First-principles data

* Rb$_4$Sn$_2$Te$_9$I in P1, large pair separation: DFT-r2SCAN (remark: doubtful) pair interaction energy (negative = attractive) -0.359 eV
* Mg$_2$Ir$_3$Zn$_3$ in Amm2: DFT-r2SCAN lattice constant a 2.867 Å, b-axis lattice constant 11.83 Å, c lattice constant 7.008 Å
* Sr$_3$InGaSn$_2$ in Imm2: DFT-r2SCAN electronic density of states near the Fermi level (within about 0.4 eV) 0.291 states/eV per atom
* Sb2SSeTe, Ge substituting for Sb (site 4 of 6) in a sheet, 1 in 18: DFT-HSE06 (remark: doubtful: the cells may differ in a second way, such as a distortion that only some of them made, so their differences needn't come from the stated change) energy of substitution 0.15 eV
* LiMnPO$_5$ in P$\bar{1}$: DFT-HSE06 lattice constant a 5.087 Å, b-axis lattice constant 5.188 Å, c lattice constant 6.806 Å
* MgWRh$_6$ in P4/mmm, neutral C in an interstitial position (C$_{\mathrm{i}}$), 32-site supercell, all Δμ = 0 relative to the elemental phases: r2SCAN+SOC (remark: doubtful: it includes the strain energy of another functional's geometry) E$_f$ -0.26 eV
* RuPd$_5$GeSi$_2$ in Amm2, neutral antisite Ge on the Pd sublattice (Ge$_{\mathrm{Pd}}$) (site 3 of 3), 36-atom supercell: HSE12s electronic density of states near the Fermi level (within about 0.4 eV) 0.271 states/eV per atom
* Y$_6$NiPt$_3$Ag$_6$ in P$\bar{6}$: DFT-PBEsol electronic density of states near the Fermi level (within about 0.4 eV) 0.591 states/eV per atom, E$_{mix}$ (ref. Y$_3$Pt$_2$Ag$_3$ and Y$_3$Ni$_2$Ag$_3$, both P$\bar{6}$2m) 3.012 meV per atom
* CdI2-type SiS2 in P-3m1, Se substituting for S, 1 in 36: r2SCAN+D3(BJ) lattice constant a 3.280 Å, c lattice constant 5.862 Å, avg. dopant–NN distance (3 neighbors) 2.417 Å, per-atom volume change ΔV/V$_0$ 0.580 %
* CaAsP2 in P-1, neutral P vacancy (3-fold site), 32-atom cell, from the pure elements: DFT-HSE06 (remark: doubtful: it includes the strain energy of another functional's geometry) E$_f$ 2.11 eV
* CoVS$_3$(100) surface in P2$_1$/m, thickness t = 11.6 Å: DFT-PBEsol E$_{vac}$ − E$_F$ 5.62 eV
* ordered Ga$_{0.25}$Al$_{0.75}$Sb in P3m1, neutral Sb vacancy (V$_{\mathrm{Sb}}$) (site 1 of 4), 32-atom supercell: DFT-r2SCAN (remark: doubtful: the moment doesn't fit the electron count, so bands are partly filled on this k-mesh) net spin magnetic moment per cell 0.891 μ_B, largest local magnetic moment (spin contribution) 0.056 μ_B
* KMoPO$_5$Cl(100) surface in P4/nmm, thickness t = 6.4 Å: rMS-RPBEl (remark: doubtful: it includes the strain energy of another functional's geometry) surface energy γ 0.07 J/m²
* Rb$_4$BeP$_2$(11$\bar{2}$0) surface in R$\bar{3}$m, thickness t = 11.5 Å: DFT-HSE06 calculated direct gap E$_g$,dir 1.024 eV
* YMnCo$_4$ in F$\bar{4}$3m, Re incorporated on the Mn sublattice (Re$_{\mathrm{Mn}}$), 1 of 4 replaced: MS0 (remark: doubtful: it includes the strain energy of another functional's geometry) energy of substitution 1.31 eV
* TaW$_4$Ir$_5$(110) surface in P4/mmm, thickness t = 3.9 Å: DFT-HSE06 (remark: doubtful: it includes the strain energy of another functional's geometry) surface energy γ 3.43 J/m²
* Cd$_4$Zn$_2$Se$_3$STe$_2$ in Cm: Stillinger-Weber (force field) isotropic aggregate V$_S$ 2.213 km s⁻¹, Debye temperature Θ$_D$ from the average sound velocity 244.6 K
* BaCoRhGe$_2$(100) surface in I$\bar{4}$m2, thickness t = 6.1 Å: DFT-r2SCAN average nearest-neighbor distance ⟨d$_{NN}$⟩ 2.519 Å, extent of the slab's atomic coordinates along the surface normal 4.809 Å, minimum atomic pair distance r$_{min}$ 2.230 Å
* cubic calcium metasilicate perovskite in Pm$\bar{3}$m, Mo incorporated on the Si sublattice (Mo$_{\mathrm{Si}}$), 1 of 8 replaced: DFT-HSE06 (remark: doubtful: differences from other cells or methods may come from unequal k-meshes, smearings or other settings) largest local magnetic moment (spin contribution) 1.580 μ_B
* Y3SnTe2 in C2/c, Se substituting for Te (site 2 of 2), 1 in 12: DFT-HSE06 energy of substitution -0.64 eV
* α-tellurium dioxide, P incorporated on the Te sublattice (P$_{\mathrm{Te}}$), 1 of 8 replaced: DFT-r2SCAN energy of substitution -2.13 eV
* Au$_6$AgIn$_3$ in P2$_1$/m, neutral In vacancy (V$_{\mathrm{In}}$) (next to 1 Ag and 8 Au), 40-atom supercell: DFT-PBEsol electronic density of states near the Fermi level (within about 0.4 eV) 0.328 states/eV per atom
* RhPtNi2Ge2 in P4mm, neutral Rh-on-Ni antisite, 24-atom cell: DFT-PBEsol electronic density of states near the Fermi level (within about 0.4 eV) 0.544 states/eV per atom
* PdAuSn6Sb2 in C2, (100) surface, 11.6 Å film: DFT-HSE06 calculated band gap E$_g$ 0.00 eV
* Mg2YAg in Cmcm, Sc substituting for Y, 1 in 8: DFT-PBEsol energy of substitution 0.45 eV
* Ta$_3$Ru$_4$Cu in Pmmm, neutral Ta vacancy (V$_{\mathrm{Ta}}$) (14-fold site), 32-site supercell, all Δμ = 0 relative to the elemental phases: DFT-r2SCAN E$_f$ 3.00 eV
* ordered Cd$_{0.5}$Hg$_{0.5}$Se$_{0.25}$Te$_{0.75}$ in Pmm2, Bi incorporated on the Te sublattice (Bi$_{\mathrm{Te}}$) (site 1 of 2), 1 of 12 replaced: DFT (LDA) (remark: doubtful: it includes the strain energy of another functional's geometry) energy of substitution 1.29 eV
* ordered In$_{0.8}$Al$_{0.2}$As$_{0.2}$Sb$_{0.8}$(100) surface in Imm2, thickness t = 9.0 Å: DFT-PBEsol VBM depth below vacuum 4.65 eV
* Cs$_2$PtSSe in Imm2: DFT-HSE06 lattice constant a 3.762 Å, b-axis lattice constant 10.63 Å, c lattice constant 7.742 Å
* VZrS$_2$Se$_2$ in P$\bar{3}$m1, As incorporated on the Se sublattice (As$_{\mathrm{Se}}$), doped with 25% arsenic: r2SCAN+D3(BJ) electronic density of states near the Fermi level (within about 0.4 eV) 0.386 states/eV per atom, spin polarization near E$_F$ 52.29 %, net spin magnetic moment per cell 1.505 μ_B, largest local magnetic moment (spin contribution) 1.400 μ_B
* ScPd4Ga2Al in R-3m, (10-10) surface, 3.8 Å film: DFT-PBEsol calculated band gap E$_g$ 0.00 eV
* ordered BaSe$_{0.5}$Te$_{0.5}$(001) surface in Pmmn, thickness t = 9.6 Å: DFT-PBEsol surface energy γ 0.54 J/m²